First-principles data

r2SCAN+U predicts that YBi11W4Te4O42 (space group P1) has a calculated E$_{gap}$ of 2.13 eV. DFT-r2SCAN predicts that HfGeSi (space group Cmcm) has a ρ$_{calc}$ of 9.09 g cm⁻³, an energy above the convex hull of competing phases of 52 meV/atom, an atomisation energy per atom of 5.49 eV per atom and a DOS at the Fermi level of 0.21 per eV per atom. r2SCAN+rVV10 gives Sr$_{3}$GeI$_{2}$ (space group C2/m) a G of 15 GPa and an elastic modulus of 37 GPa. r2SCAN+U+rVV10 gives Fe9Si12B3O40NH8 (space group P1) a ρ$_{calc}$ of 2.51 g cm⁻³ and an energy above the convex hull of competing phases of 43 meV/atom. r2SCAN+rVV10 predicts that Th$_{3}$Co$_{3}$Sb$_{4}$ (space group I-43d) has a ρ$_{calc}$ of 10.24 g cm⁻³, an energy above the convex hull of competing phases of 56 meV/atom, an atomisation energy per atom of 5.25 eV per atom and a DOS at the Fermi level of 0.88 per eV per atom. DFT-HSE06 predicts that Na$_{7}$Y$_{2}$(P$_{3}$O$_{10}$)(P$_{2}$O$_{7}$)$_{2}$ (space group P2/c) has a calculated E$_{g}$^dir of 6.75 eV. DFT-r2SCAN predicts that Ti$_{3}$W$_{4}$C$_{7}$ (space group R3) has a calculated E$_{gap}$ of 0.00 eV. DFT-r2SCAN gives CoHf2N4 (space group Fd-3m) a net magnetization of 0.00 μB/atom. DFT-r2SCAN gives KV$_{5}$O$_{8}$ (space group C2/m) (remark: the magnetic order is undecided) a maximum local magnetic moment of 1.82 μ_B, a saturation magnetization of 0.33 T, an abs(P(E$_{F}$)) of 60 % and an energy by which FM order is favored over the best competing order of -74 meV per magnetic atom. DFT-r2SCAN predicts that W2SeS3 (space group Pnma) has a net magnetization of 0.00 μB/atom. r2SCAN+rVV10 gives YThAsTe2 (space group P21/m) a ΔH$_{f}$ of -1.50 eV per atom. Measurements on ZnSnP2 (chalcopyrite, I-42d) find a density of 4.527 g/cm³ (X-ray). DFT-r2SCAN gives ZnSnP$_{2}$ (zinc tin phosphide) (space group P-4m2) a ρ$_{calc}$ of 4.52 g cm⁻³, an energy above the convex hull of competing phases of -24 meV/atom and an atomisation energy per atom of 3.15 eV per atom.